Calculated properties

DFT-r2SCAN predicts that Ba2CaMoO6 (I4/m) has a ΔHf of -2.95 eV atom⁻¹.
DFT-r2SCAN predicts that Ac2Ti3O9 (P-3m1) has a ΔHf of -3.54 eV atom⁻¹.